DFT results

Compound; Symmetry; Theory; Result
Rb3NaMg6Sn2O12; C2/m; r2SCAN; calculated lowest direct bandgap 3.94 eV
CuPS; Pnma; r2SCAN; enthalpy of formation -0.30 eV/atom